Simulation summary

gallium nitride GaN, (10$\bar{1}$0) facet, 13.9 Å thick film | MACE-MPA-0 (machine-learned potential) | surface energy 1.5 J/m²
GeBi2Se2Te2 [R3m] | LDA (remark: without LO-TO splitting) | highest zone-center phonon 191 cm⁻¹